Calculated properties

DFT-PBEsol gives the band of the Si-O stretch of OH bonded to Si (mixed with the bend of OH bonded to Si; motion of the slab's own bonds; 10 modes per cell) at the reacting site before the step O-H* + HfCp2Cl2 → O-Hf(C5H5)2Cl* + HCl on (101) surface of α-cristobalite SiO2 with 4.9 Q³ silanols/nm² (1.6 nm² cell) (remark: not checked against measurements; rough, from few k-points) an in-plane IR intensity per cell (x + y) of 1200 km/mol.